r²SCAN+rVV10 gives CsGaSe<sub>2</sub>-mC64 a formation energy per atom of -1.18 eV per atom.
r2SCAN gives Ge10Si3O26 (P42/mnm) a formation energy per atom of -2.05 eV per atom.
r2SCAN predicts that SrB2Se4 (P21/c) has a formation energy per atom of -0.81 eV per atom.
r2SCAN predicts that As4 Ga3 K3 O12 (No. 220) has a formation energy per atom of -1.78 eV per atom.
r2SCAN gives ordered NiCuGa<sub>0.25</sub>Al<sub>1.75</sub> (No. 215) a formation energy per atom of -0.43 eV per atom.
r²SCAN+U+rVV10 gives Cu2 O8 Ti3 (No. 12) a formation energy per atom of -2.45 eV per atom.
r²SCAN+rVV10 predicts that Ag2 Cd1 Se3 Si1 Te1 (No. 8) has a formation energy per atom of -0.34 eV per atom.
r2SCAN predicts that Al13 Ti7 (No. 123) has a formation energy per atom of -0.37 eV per atom.
r2SCAN predicts that Ce5 Si4 (No. 191) has a formation energy per atom of -0.68 eV per atom.
r2SCAN gives Cu1 O5 V2 (No. 59) a formation energy per atom of -2.17 eV per atom.
LDA gives As4 Si4 Ta3 W1 (No. 99) a formation energy per atom of -0.49 eV per atom.
r2SCAN gives Cr3 Mn10 Si5 (No. 107) a formation energy per atom of -0.22 eV per atom.